First-principles data

formula; space group; case; functional; vacuum work function [eV]
PrPt; Cmcm; (001) surface, ending in PrPt over PrPt; r²SCAN; 3.22